{"compound": "aqueous [Hf(C₅H₇O₂)₂(OH)₂(H₂O)] complex", "system": "pentagonal bipyramidal, singlet, ligand bound by 4 carbonyl O; ligand, in any protonation state: acetylacetonate", "method": "ωB97M-V/SMD//B3LYP-D4 with no outer waters", "partial charge on Hf from IAO population analysis [e]": 1.68, "mean intrinsic atomic orbital charge per acetylacetonate ligand [e]": -0.42, "average intrinsic atomic orbital (IAO) charge per OH ligand [e]": -0.51, "IAO charge on the water ligand [e]": 0.18, "most positive IAO partial charge among the hydrogen atoms [e]": 0.432}
{"compound": "bare hexagonal La2O3(0001)", "system": "O atom (in OH; bonded to H, and to 2 La of the surface; accepting an H bond from O) of reacted H2O2 (split into 2 × OH (on La)), coverage 0.83 per nm²", "method": "HSE06 ΔSCF on r²SCAN+rVV10 geometries", "remark": "its lab check passed, but had no case like this; other products may be lower; a little less sure, as it converged slowly", "BE(O 1s) relative to E_vac of the surface prior to adsorption (single-line experimental calibration) [eV]": 535.12}
{"compound": "hydroxylated (101) face of α-cristobalite SiO₂ with 4.9 OH nm⁻² present as single silanols", "system": "band of the bend of OH bonded to Si (the higher in wavenumber of 2 such; one mode per cell) at the reacting site before the step Ta-O-H* + HfCl4 → Ta-O-HfCl3* + HCl (earlier: TaCl5 binds at O-H and loses Cl as HCl, then H2O replaces the grafted group's Cl with OH, releasing HCl (four times)), 1.6 nm² cell", "method": "rev-vdW-DF2", "remark": "such values missed their lab check in r2SCAN+rVV10", "harm. freq. [cm⁻¹]": 1105}
{"compound": "TaN(001)/a-Al₂O₃/TaN(001) stack with 4.8 extra O atoms per nm²", "system": "O atom (bonded to 3 Al at 1.75 to 1.80 Å; 2.6 Å from the defect's centre; 4.3 Å into the amorphous Al2O3 from the electrode's outer plane) at interstitial F (2.0 Å into the amorphous Al2O3 from the electrode's outer plane) in a stack", "method": "PBEsol ΔSCF on r²SCAN geometries", "remark": "atoms' shifts narrowly missed their lab check; one small model of the interface; the stack has a lower, rebuilt form; the shift's zero is unsure by a few tenths of an eV", "O 1s core-level shift relative to the mean binding energy 3 to 5.5 Å from the metal in defect-free amorphous Al₂O₃ [eV]": 0.60, "initial-state component of the O 1s CLS vs. the mean line in defect-free a-Al₂O₃ at 3–5.5 Å from the metal [eV]": 0.36, "final-state contribution to the O 1s core-level shift relative to the average line 3 to 5.5 Å from the metal in defect-free amorphous Al₂O₃ [eV]": 0.24}
{"compound": "the reaction NH3* + Cl* → NH2* + HCl* on Rh(211) precovered with 5.6 Cl per nm²", "system": "1.07 nm² cell", "method": "harmonic transition-state theory on RPBE//rev-vdW-DF2", "remark": "the layer rearranges into a higher form than its reference, and a lower one may exist", "common logarithm of the rate constant of the forward reaction in s⁻¹ per site, at 200 °C and unit coverages": -2.1, "common logarithm of the rate constant of the forward reaction in s⁻¹ per site, at 300 °C and unit coverages": 0.4, "common logarithm of the rate constant of the forward reaction in s⁻¹ per site, at 400 °C and unit coverages": 2.3, "log10 kb (s⁻¹ per site, unit coverages) at 300 °C": 9.7}
{"compound": "cleavage of AlH(CH₃)₂* into Al(CH₃)₂* + H* on an Al₃Ti(110) slab terminated by Al and pre-covered by 3.6 N(CH₃)₂ per nm²", "system": "1.4 nm² cell", "method": "r²SCAN+rVV10//rev-vdW-DF2", "remark": "the same calculation in rev-vdW-DF2 missed its lab check on clean surfaces' barriers; the layer rearranges into a higher form than its reference, and a lower one may exist; any barrier to entering the layer is left out; only an estimate, as no saddle converged; the top lies below the separated reactants or products", "ETS − E(gas-phase reactant) [eV]": -1.30}
{"compound": "SiC", "space_group": "P6₃mc", "system": "wurtzite structure, in tension along [0001], other stresses relaxed", "method": "DFT (PBEsol)", "remark": "not checked against measurements", "ε_eng at peak tensile stress [%]": 15}
{"compound": "In-Ga-Zn oxide (amorphous, 3:1:2 metal atomic ratio)", "system": "O atom (bonded to 1 In, 1 Ga and 2 Zn; 2.91 Å from the defect) at interstitial H (charge -1; as a hydroxyl; nearest metals Ga at 2.4 Å, Ga at 2.5 Å, In at 2.6 Å, In at 2.7 Å and Zn at 3.2 Å)", "method": "r2SCAN meta-GGA", "remark": "such values missed their lab check; a learned potential made the glass; it may ionize in a larger cell; metals trap two of the electrons, and in HSE06 such forms are almost never as stable as charge +1; the sign means little, as η is near 1", "nuclear quadrupole coupling constant C_Q of ¹⁷O [MHz]": -3.39, "EFG asymmetry parameter η": 0.99}
{"compound": "aqueous conversion of [Cr(NH3)(H2O)5]²⁺ (octahedral, quintet) to [Cr(NH3)(H2O)3]²⁺ (square planar, quintet)", "system": "balanced by liquid water", "method": "ωB97M-V/SMD//B3LYP-D4 with no outer waters", "remark": "not checked against measurements", "ΔG° at 25 °C [kJ mol⁻¹]": 17.2}
{"compound": "V_O with added N near the a-HfO₂/a-SiO₂ interface", "system": "1.2 Å into the amorphous HfO2 from interface 1", "method": "r2SCAN meta-GGA", "remark": "one site in one model; includes a wider rearrangement of the stack; not checked against measurements", "binding energy with respect to atomic N (positive = exothermic binding), q = +1 → +1 [eV]": 4.23}
{"compound": "magnesium on the gallium site near the interface of a-Al₂O₃ on a-InGaZnO₄", "system": "0.2 Å into the amorphous InGaZnO4 from interface 2, at a site bonded to 5 O", "method": "HSE06 hybrid DFT", "remark": "one site in one model; a metastable level; the glass itself may hold the carrier; involves a charge at which the stack's own anions bond to each other; this method missed its lab check; includes rebonding", "ΔQ (+1/0) [amu^½ Å]": 5.1}
{"compound": "adsorbed AlCl₃ on the Al-terminated (110) surface of Al₃Ta at a preadsorbed Al coverage of 17.2 atoms nm⁻²", "system": "1.4 nm² cell", "method": "r²SCAN+rVV10//rev-vdW-DF2", "remark": "the same calculation in rev-vdW-DF2 missed its lab check on clean surfaces", "adsorption energy (negative values indicate binding) [eV]": -1.21, "weakening of adsorption relative to the clean surface (positive if weaker) [eV]": 1.22}
{"compound": "H loss from SiH₂I₂* to give SiHI₂* and H* on the Si-terminated (111) facet of NiSi₂ already carrying 15.6 Ni adatoms per nm²", "system": "1.15 nm² cell", "method": "r²SCAN+rVV10//rev-vdW-DF2", "remark": "the same calculation in rev-vdW-DF2 missed its lab check on clean surfaces' barriers; it binds differently on the clean surface", "ΔETS relative to the clean surface (gas-phase reference for both) [eV]": -3.22}
{"compound": "reaction IrCl* → Ir* + Cl* on Al/Ir-terminated IrAl(110) precovered with 3.9 I per nm²", "system": "1.02 nm² cell", "method": "RPBE//rev-vdW-DF2", "remark": "this method puts whole depositions too far uphill", "reaction energy E_rxn, non-interacting separate adsorbates [eV]": 0.29}
{"compound": "β-Si3N4", "space_group": "P63/m", "system": "Al on Si's site next to Si on N's site, on the N site with 3 Si neighbours at a mean 1.73 Å, net spin 1 μB at charge +1 and 0 μB at charge 0", "method": "HISS", "remark": "one charge is never the lowest (negative U); the pair isn't bound at some charges", "ΔQ (+1/0) [amu^½ Å]": 1.77, "ΔR_max between charge states +1 and 0 [Å]": 0.25}
{"compound": "V₂N", "space_group": "P3̄1m", "system": "vacancy-mediated migration of osmium, on V's site, paired with a vacancy of V", "method": "RPBE on r²SCAN geometries", "remark": "not checked against measurements; activation energies built on it missed their lab check", "migration barrier within the (001) plane [eV]": 2.81, "upper-bound activation energy for migration in three dimensions [eV]": 3.98, "highest transition-state energy among the impurity hops, referenced to the ground-state impurity–vacancy complex [eV]": 2.81}
{"compound": "interstitial carbon at the asymmetric 35.4° Σ27 grain boundary (1 4̄ 1)/(1̄1 4̄ 5) in face-centred cubic iridium", "system": "site ranked 1 of 148 from the most stable by a learned potential, 1.06 solute atoms per nm²", "method": "r2SCAN meta-GGA", "remark": "not checked against measurements", "solute energy relative to that at its most favourable site in bulk Ir (negative values indicate a segregation tendency) [eV]": -2.54}
{"compound": "O vacancy with 2 added H atoms near the amorphous La₂O₃/amorphous SiO₂ interface", "system": "1.6 Å into the amorphous SiO2 from interface 1", "method": "HSE06 hybrid DFT", "remark": "one site in one model; this method missed its lab check", "isotropic 29Si hyperfine parameter at the most spin-polarized atom in charge state +1 [MHz]": -1175.7}
{"compound": "GaAs", "system": "gallium-site iron, net spin 5 μB at charge 0 and 4 μB at charge -1", "method": "r2SCAN meta-GGA", "remark": "such energies were too low in their lab check", "vertical emission energy for radiative capture of an electron by the defect in charge state 0 [eV]": 0.41, "vertical photoionisation energy for electron release from charge state -1 [eV]": 0.54, "vertical optical emission energy, defect to valence band, charge -1 before capture [eV]": 0.42, "vertical excitation energy from the VBM to the defect level, initial charge state 0 [eV]": 0.55}
{"compound": "HBr-covered InP(110) (8.2 HBr/nm², initially bare)", "system": "removal of one surface atom as PBr3(g), 1.47 nm² cell", "method": "HSE06//r²SCAN+rVV10", "remark": "not checked against measurements; a rebuilt layer, which a real surface needn't reach; an upper bound", "removal energy of the most easily removed site found, with surface species providing any ligands [eV]": 4.59}
{"compound": "rutile-type TiO₂ with 2 substitutional Y on the Ti sublattice and 1 vacancy on the O sublattice per 8-formula-unit cell", "system": "lowest arrangement found, (110) film clamped to the lattice of MoO2, space group C2", "method": "DFT-LDA", "remark": "not checked against measurements; the rutile cell is partly reconstructed; functionals give different space groups; for one orientation of the dopants; the film keeps a shear from its dopants' order", "in-plane lattice-mismatch strain via basal parameter a (negative if compressive) [%]": 2.52, "in-plane epitaxial strain applied through c (positive for tension) [%]": -11.03}
{"compound": "CoSi₂", "space_group": "Fm3̄m", "system": "vacancy-mediated migration of palladium, starting from Pd on Si's site and a vacancy of Si, whose lowest pair has Pd moved to Co's site", "method": "optB86b-vdW on r²SCAN geometries", "remark": "not checked against measurements; a structure wasn't relaxed in its final electronic state; the host rearranges differently round the pair and the lone vacancy", "binding energy of the solute–vacancy pair (positive values mean binding) [eV]": 0.68}
{"compound": "InGaZnO₄", "space_group": "P2/m", "system": "vacancy–tin complex (V_Zn–Sn_Ga), with its cations ordered, net spin 1 μB at charge 0 and 0 μB at charge -1", "method": "HSE06 hybrid DFT", "remark": "one charge is never the lowest (negative U); the carrier changes its orbital on the way; such barriers missed their lab check, and real ones can be far lower", "classical electron capture barrier at charge 0 from the configuration coordinate diagram [eV]": 0.21, "nonradiative electron capture barrier in the Marcus approximation, charge state 0 before capture [eV]": 0.37, "nonradiative hole capture barrier in the Marcus approximation, charge state -1 before capture [eV]": 0.00}
{"compound": "AuAl₂", "space_group": "Fm3̄m", "system": "vacancy-mediated migration of bismuth, on Al's site, paired with a vacancy of Al", "method": "RPBE on r²SCAN geometries", "remark": "the same calculation in r2SCAN missed its lab check; an upper bound", "Ea for diffusion at constant cv [eV]": 0.25}